First-principles data

* (001) monoclinic TiRbSe2 surface (C2/c), 11.0 Å thick layer: GAM CBM depth below vacuum 3.8 eV
* (010) monoclinic In2ZnAg2S5 surface (Cm), 4.0 Å thick layer: PBEsol CBM depth below vacuum 4.1 eV
* (110) orthorhombic Ba4P2O surface (Cmce), 13.0 Å thick layer: HISS+SOC CBM depth below vacuum 1.2 eV
* (010) orthorhombic K2RbCl3 surface (Immm), 9.5 Å thick layer: LDA CBM depth below vacuum 1.7 eV